DFT results

We ran r2SCAN on Sr4SnTe5 in I4/mmm (+0.75% uniaxial strain along [001]) and found that its lowest Γ-point phonon frequency excluding acoustic modes (imaginary reported as negative) is -74.76 1/cm.